Calculated properties

crystal; case; theory; remark; result
180° domain wall on the (010) plane of Pca2_1 ZrO2; Pbca-type wall configuration (polar layers in register, tetragonal pattern reversed) at a biaxial strain of +2% across the polar axis; HSE06 on r2SCAN+rVV10 geometries; not checked against measurements; "wall energy 58.4 mJ/m²; barrier for the whole wall to move one step (with oxygen staying in its cation tetrahedron) 519.2 mJ/m²"
180° domain wall on the (100) plane of Pca2_1 HfO2; tetragonal mode keeps its sign, polar-layer registry shifted by half a unit cell, lattice strain of -3% in a and 0% in b, normal to the polar direction; r2SCAN+rVV10; "not checked against measurements; the cell's two walls differ"; "wall energy 541.1 mJ/m²; barrier for the whole wall to move one step (with oxygen staying in its cation tetrahedron) 10.6 mJ/m²; field that removes the barrier for the whole wall to move at 0 K (with oxygen staying in its cation tetrahedron) 1.5 MV/cm"